Simulation summary

CoZn intermetallic [P6₃/mmc, hexagonal]; PBE; net magnetic moment: 0.7 μB/atom
TbLaTe₆ (terbium lanthanum telluride) [Amm2, orthorhombic]; r2SCAN (remark: not the ground state); net magnetic moment: 0.7 μB/atom